When GeZrTi<sub>2</sub>O<sub>8</sub> (space group P422) is calculated with TM (remark: doubtful: it includes the strain energy of another functional's geometry), the heat of formation is -2.67 eV/atom. We ran HSE06 on Fe<sub>3</sub>Co<sub>4</sub>Pt<sub>3</sub> (space group P3m1) (remark: doubtful: it includes the strain energy of another functional's geometry) and found that its heat of formation is -0.15 eV/atom. When Pb<sub>3</sub>HgS<sub>4</sub> (space group P-43m) is calculated with HSE06, the heat of formation is -0.28 eV/atom. When Cu2ZnGeS3Te (space group Aem2) is calculated with PET-OMat-S (machine-learned potential), the heat of formation is -0.36 eV/atom. We ran PET-OMAD-S (machine-learned potential) on La<sub>2</sub>TiN<sub>2</sub>Se<sub>2</sub> (space group I4/mmm) and found that its heat of formation is -1.66 eV/atom. When RbSeO<sub>4</sub>F (space group P-1) is calculated with PBEsol+D3 (remark: doubtful: it includes the strain energy of another functional's geometry), the heat of formation is -0.79 eV/atom. When Ti<sub>2</sub>WC<sub>2</sub> (space group P4/mbm) is calculated with PBEsol, the heat of formation is -0.46 eV/atom. When PbZn4S5 (space group I4/mmm) is calculated with PBEsol, the heat of formation is -0.43 eV/atom. We ran r2SCAN on ordered TiSe<sub>0.25</sub>Te<sub>1.75</sub> (space group Pm) (remark: doubtful: it includes the strain energy of another functional's geometry) and found that its heat of formation is -0.78 eV/atom. When Y<sub>2</sub>CoMnO<sub>6</sub> (space group R-3) is calculated with r²SCAN-L (remark: doubtful: it includes the strain energy of another functional's geometry), the heat of formation is -2.70 eV/atom. We ran r2SCAN on ZnSn<sub>3</sub>O<sub>4</sub> (space group I4mm) (remark: doubtful: it includes the strain energy of another functional's geometry) and found that its heat of formation is -1.32 eV/atom. When Nb<sub>3</sub>C<sub>4</sub> (space group Immm) is calculated with r2SCAN, the heat of formation is 0.23 eV/atom.